CoCuAuNi2 in #99, ε_biax = +1.6% in the (001) plane | TM | average DOS within approximately ±0.2 eV of the Fermi level 0.900 states/eV per atom | spin polarization near E_F -58.65 % | max. atomic spin moment m_s 1.862 μ_B
Tl2NbBr4I2 in I4/mmm | MS2 | average DOS within approximately ±0.2 eV of the Fermi level 0.924 states/eV per atom
CdMg5 in #189 | vdW-DF2 | average DOS within approximately ±0.2 eV of the Fermi level 0.372 states/eV per atom
Fe2Li6CuAg in Cm | LDA | average DOS within approximately ±0.2 eV of the Fermi level 0.498 states/eV per atom | spin polarization near E_F -22.07 % | max. atomic spin moment m_s 2.562 μ_B
RuCuAl4 in #123, ε_biax = +0.75% in the (001) plane | r²SCAN | average DOS within approximately ±0.2 eV of the Fermi level 0.430 states/eV per atom | strain-induced change in total energy 0.829 meV/atom | average of the two in-plane principal stresses (tension taken as positive) 1.208 GPa
Ag2Se3 in #166 | LDA | average DOS within approximately ±0.2 eV of the Fermi level 0.488 states/eV per atom
Cr8Ta in I4/mmm | r²SCAN | average DOS within approximately ±0.2 eV of the Fermi level 0.565 states/eV per atom
Ru2RhNi2Co5 in R-3m | r²SCAN-L | average DOS within approximately ±0.2 eV of the Fermi level 1.249 states/eV per atom | spin polarization near E_F -55.36 % | max. atomic spin moment m_s 2.041 μ_B